Within HSE06, RbLiGeF6 [P312] is found to have a lattice parameter a of 5.194 Å, a cell parameter along the c axis of 6.071 Å, a density ρ of 3.266 g/cm^3 and an average nearest-neighbour interatomic distance of 1.946 Å. Cr3Rh13 [Amm2, orthorhombic] was studied in r2SCAN (remark: doubtful), where its volume equals 13.7 Å3/atom.